Computed values

Task: estimate the r²SCAN result for HgPb₂SSe₂ in Imm2, #44.
Answer: density of states N(E) averaged over approximately E_F ± 0.2 eV 0.070 states/eV per atom

Task: estimate the LDA result for SnIrTe₄ in C2/m, #12 (+4.5% strain along [001], no Poisson relaxation).
Answer: density of states N(E) averaged over approximately E_F ± 0.2 eV 0.462 states/eV per atom, strain energy per atom 20.15 meV/atom and applied uniaxial stress (σ > 0 for tension) 4.964 GPa

Task: estimate the r²SCAN result for Ga in Cmcm, #63.
Answer: density of states N(E) averaged over approximately E_F ± 0.2 eV 0.320 states/eV per atom and average Fermi velocity 14.86 10⁵ m/s

Task: estimate the GGA-PBEsol result for NbRbSe₃ in Cmc2₁, #36 (at the lattice parameters of RbNbS₃).
Answer: density of states N(E) averaged over approximately E_F ± 0.2 eV 0.233 states/eV per atom

Q: What does optB88-vdW give for Zn₂NiCo in P4/mmm, #123?
A: The density of states N(E) averaged over approximately E_F ± 0.2 eV is 0.620 states/eV per atom and the average Fermi velocity is 3.032 10⁵ m/s.

Q: What does WC give for SnCoMn₂ in F4̄3m, #216 (under uniaxial strain of +1.2% in the [111] direction)?
A: The density of states N(E) averaged over approximately E_F ± 0.2 eV is 1.340 states/eV per atom, the average Fermi velocity is 2.091 10⁵ m/s, the spin polarization P close to the Fermi level is -58.79 % and the largest atomic spin magnetic moment is 3.151 Bohr magnetons.

Q: What does HISS give for NiAs-type PtSn in P63/mmc?
A: The density of states N(E) averaged over approximately E_F ± 0.2 eV is 0.280 states/eV per atom and the average Fermi velocity is 13.00 10⁵ m/s.

Q: What does r2SCAN+SOC give for MoNaCl₆ in R3̄, #148?
A: The density of states N(E) averaged over approximately E_F ± 0.2 eV is 0.581 states/eV per atom, the largest atomic spin magnetic moment is 0.941 Bohr magnetons and the magnitude of the largest atomic orbital magnetic moment is 0.189 Bohr magnetons.

Task: estimate the LDA (VWN) result for InSrBa₂ in P4mm, #99.
Answer: density of states N(E) averaged over approximately E_F ± 0.2 eV 1.211 states/eV per atom and average Fermi velocity 2.614 10⁵ m/s

Task: estimate the LDA+SOC result for Sc₂SbTe in P4/mmm, #123.
Answer: density of states N(E) averaged over approximately E_F ± 0.2 eV 0.528 states/eV per atom and average Fermi velocity 5.059 10⁵ m/s

Task: estimate the r²SCAN result for GaAuPd₄P in P4/mmm, #123 (remark: doubtful).
Answer: density of states N(E) averaged over approximately E_F ± 0.2 eV 0.365 states/eV per atom

Task: estimate the HISS+SOC result for NiTi₂La in P4/mmm, #123 (at the lattice parameters of LaSc₂Ni).
Answer: density of states N(E) averaged over approximately E_F ± 0.2 eV 1.085 states/eV per atom and average Fermi velocity 2.689 10⁵ m/s